| crystal | symmetry | functional | result | expt. |
|---|---|---|---|---|
| BaSrPtH6 | Pbam | r²SCAN | density 5.94 g/cm³; energy above competing phases 8 meV/atom; cohesive energy 3.28 eV/atom | - |
| CoRbO<sub>2</sub> | Pna2<sub>1</sub>, orthorhombic | r2SCAN+U | density 4.43 g/cm³ | CoRbO2 (orthorhombic, Pbca): density = 4.46 g/cm³ (powder, directly measured, not X-ray density) |
| hexagonal RuScSi | - | GGA-PBE | density 6.20 g/cm³; energy above competing phases -96 meV/atom; cohesive energy 6.06 eV/atom; states at Fermi level 0.32 per eV per atom | - |
| LaB<sub>2</sub>C<sub>2</sub> | P4/mbm, tetragonal | r²SCAN | density 5.27 g/cm³; cohesive energy 6.83 eV/atom; states at Fermi level 0.178 per eV per atom | - |
| SnMo<sub>2</sub>Ti | P4<sub>2</sub>/mmc, tetragonal | r²SCAN | density 8.89 g/cm³; energy above competing phases 36 meV/atom; cohesive energy 4.95 eV/atom; states at Fermi level 0.52 per eV per atom | - |
| FeF<sub>4</sub> (iron tetrafluoride) | Fdd2, orthorhombic | r2SCAN+U+rVV10 | density 3.78 g/cm³; energy above competing phases 33 meV/atom | - |
| Li8AlSn | R-3m | r²SCAN | density 1.88 g/cm³; energy above competing phases 25 meV/atom; cohesive energy 2.18 eV/atom; states at Fermi level 0.25 per eV per atom | - |
| La4Y2OsPb2 | Immm | r²SCAN | density 7.82 g/cm³; energy above competing phases 93 meV/atom; cohesive energy 4.64 eV/atom; states at Fermi level 0.77 per eV per atom | - |
| Ir<sub>2</sub>Ca<sub>2</sub>Si | C2/c, monoclinic | r²SCAN | density 8.11 g/cm³; energy above competing phases -87 meV/atom; cohesive energy 5.42 eV/atom; states at Fermi level 0.23 per eV per atom | - |
| Sn<sub>2</sub>HfO<sub>6</sub> | P4<sub>2</sub>/mnm, tetragonal | r²SCAN | density 7.69 g/cm³; energy above competing phases 34 meV/atom; cohesive energy 5.80 eV/atom | - |
| tetragonal NiHfWO6 | P42nm, No. 102 | r2SCAN+U | density 8.34 g/cm³; energy above competing phases 56 meV/atom | - |
| VO2 | P63/mmc | r2SCAN+U | density 1.62 g/cm³; energy above competing phases 154 meV/atom; states at Fermi level 0.25 per eV per atom | VO2 (P21/c): density = 4.65 g/cm³ (specific gravity) |
| CoGe(BO3)2 | R-3 | PBE+U | density 4.55 g/cm³ | - |
| IrPd<sub>2</sub>Te<sub>4</sub> | R-3m, rhombohedral | r2SCAN+rVV10 | density 9.33 g/cm³; energy above competing phases 59 meV/atom; cohesive energy 4.09 eV/atom; states at Fermi level 0.52 per eV per atom | - |
| BaLiCl<sub>3</sub> | Ama2, orthorhombic | BEEF-vdW | density 3.05 g/cm³ | - |
| PbGeO<sub>3</sub> (lead metagermanate) | Pm-3m, cubic | r²SCAN | density 9.57 g/cm³; energy above competing phases 166 meV/atom; cohesive energy 4.49 eV/atom | PbGeO3 (phase not stated): density = 6.54 g/cm³ (single crystal) |
| Co<sub>3</sub>CuO<sub>6</sub> | R32, rhombohedral | r2SCAN+U | density 6.38 g/cm³; energy above competing phases 47 meV/atom | - |
| Ba2NiSi2 | Cmcm | r²SCAN | density 4.87 g/cm³; energy above competing phases 54 meV/atom; cohesive energy 4.10 eV/atom | - |
| NbCu<sub>2</sub>KSe<sub>4</sub> | Ama2, orthorhombic | r2SCAN+rVV10 | density 4.72 g/cm³; energy above competing phases -3 meV/atom; cohesive energy 4.18 eV/atom | - |
| NiYb<sub>2</sub>KO<sub>5</sub> | P2<sub>1</sub>, monoclinic | r2SCAN+U | density 7.74 g/cm³; energy above competing phases 103 meV/atom | - |
| AuPtFe | P4mm, tetragonal | r²SCAN | density 16.36 g/cm³; energy above competing phases 62 meV/atom; cohesive energy 4.75 eV/atom; states at Fermi level 0.51 per eV per atom | - |
| Ti<sub>5</sub>Fe<sub>3</sub>O<sub>12</sub> | P1, triclinic | r2SCAN+U | density 4.67 g/cm³ | - |
| Mn<sub>2</sub>NiHgO<sub>6</sub> | R-3, rhombohedral | GGA-PBE | density 7.13 g/cm³; energy above competing phases 37 meV/atom; cohesive energy 4.35 eV/atom | - |
| Fe<sub>2</sub>Ca<sub>3</sub>O<sub>5</sub>Cl<sub>2</sub> | I4/mmm, tetragonal | r2SCAN+U | density 3.67 g/cm³; energy above competing phases 21 meV/atom | - |
| Be3Al2C3 | P63/mmc | r²SCAN | density 2.75 g/cm³; energy above competing phases 92 meV/atom; cohesive energy 5.34 eV/atom | - |
| Fe<sub>2</sub>CuSr<sub>2</sub>N<sub>3</sub> | C2/c, monoclinic | GGA-PBE | density 5.36 g/cm³; energy above competing phases 26 meV/atom; cohesive energy 4.53 eV/atom; states at Fermi level 0.25 per eV per atom | - |
| CrMnS<sub>2</sub> | Pnnm, orthorhombic | r²SCAN | density 4.22 g/cm³; energy above competing phases 58 meV/atom; cohesive energy 4.12 eV/atom | - |
| double perovskite MnCoSm<sub>2</sub>O<sub>6</sub> | - | r2SCAN+U | density 7.46 g/cm³; energy above competing phases -55 meV/atom | - |
| Bi<sub>4</sub>Na<sub>11</sub> | P-43m, cubic | r²SCAN | density 4.05 g/cm³; energy above competing phases 45 meV/atom; cohesive energy 1.85 eV/atom; states at Fermi level 0.56 per eV per atom | - |
| CrFeNiO<sub>4</sub> | Imma, orthorhombic | GGA-PBE | density 5.33 g/cm³; energy above competing phases -16 meV/atom; cohesive energy 5.17 eV/atom | - |
| orthorhombic Rb2KAu7 | Cmmm, No. 65 | r²SCAN | density 9.70 g/cm³; energy above competing phases -3 meV/atom; cohesive energy 2.95 eV/atom; states at Fermi level 0.23 per eV per atom | - |
| Lu<sub>2</sub>Se<sub>3</sub> (lutetium(III) selenide) | C2/m, monoclinic | r2SCAN+rVV10 | density 7.65 g/cm³; cohesive energy 5.48 eV/atom | - |